Calculated properties

monoclinic LiGa2IBr6 [P21] was studied in DFT (r2SCAN), where its electronic permittivity by r2SCAN equals 3.18.
CsCuTe [Cmcm] was studied in DFT (r2SCAN), where its electronic permittivity by r2SCAN equals 4.22.
cubic Ca3SbCl3 [Pm-3m] was studied in DFT (r2SCAN), where its electronic permittivity by r2SCAN equals 4.16.
Within DFT (r2SCAN), CsSnBrCl2 perovskite [P4/mmm] is found to have an electronic permittivity by r2SCAN of 5.83.